Simulation summary

Compound & System & Theory & Remark & Binding energy E$_{b}$ of the silicon 2p3/2 level with respect to the vacuum level of the surface without adsorbates (calibrated to one measured line) [eV] & Si 2p3/2 chemical shift referenced to the substrate's own Si 2p3/2 line [eV] \\
\hline
bare Si(100) p(2×2) surface with tilted dimers & surface Si atom (bonded to 3 Si, and to O of the adsorbate; 0.3 Å below the adsorbate-free surface's top heavy atom) beside reacted WOCl4 (split into Cl2OW (on Si) and 2 × Cl (on Si)), areal coverage of 0.85 per square nanometer & HSE06 ΔSCF on r²SCAN+rVV10 geometries & its lab check passed, but had no case like this; other products may be lower & 105.52 & 1.23 \\